First-principles data

RPBE on rescaled r2SCAN geometries run on Cu-Al compound CuAl2 (space group No. 140), free-standing 3.11 nm thick (110) film, 29-layer slab, Al-terminated on both sides, outermost Al–Al interlayer spacing 1.35 Å before relaxation, ordered H adlayer on the top surface at 4.9 atoms/nm², transport along [001] at 300 K (remark: not checked against measurements) finished: ballistic conductance per unit width = 29.6 G₀/nm, ballistic conductance normalised to cross-sectional area = 0.724 ×10¹⁵ S/m², ballistic conductance per area normalized to the bulk value = 0.641, electrical conductivity normalized to the bulk value for the same constant relaxation time = 0.514, ballistic conductance normalised by that of the bare film for the same transport direction = 0.817
DFT-HSE06 run on regular As–As bond with an extra O near the interface of As-terminated GaAs(001) capped by Al2O3, depth 1.0 Å in the GaAs, upper As-terminated (001) face against Al2O3, interface 1 (remark: one site in one model; the passivant doesn't stay bonded at the defect; the defect moves or rebonds away from this site; this method missed its lab check) finished: isotropic HFCC (75As) of the atom with the largest spin population, charge state -1 = 122.3 MHz
r2SCAN on r2SCAN+rVV10 geometries run on Si(100)-(2×1):Br with Br–Si–Si–Br dimers, C atom (in C2H6In; bonded to 3 H and In; one of 2 alike) of reacted InMe3 (split into C2H6BrIn (with Br from the slab, with no bond to the surface) and CH3 (on Si)), surface coverage 0.85 nm⁻² (remark: other products may be lower) finished: Q_Bader of C (ground state) = -0.39 e, Bader charge of C with the core hole (hole charge included) = -1.20 e, screening electrons gained by the adsorbate with the core hole (Bader count, which overstates charge transfer) = 0.19, full span of initial-state C 1s XPS shifts within the set of like atoms (highest − lowest) = 0.05 eV
HSE06+D3(BJ)//r2SCAN+rVV10 run on a 4-atom Sb cluster on hydroxylated α-Al2O3(0001), with 15.3 bridging OH per nm², lowest form found, unreacted with the surface (remark: the same calculation in r2SCAN+rVV10 missed its lab check) finished: binding energy per atom relative to isolated adatoms (positive = bound) = 1.92 eV, binding energy per atom relative to free atoms (positive = bound) = 2.53 eV, fragmentation energy, N → 2 + 2 atoms, both fragments adsorbed = 2.91 eV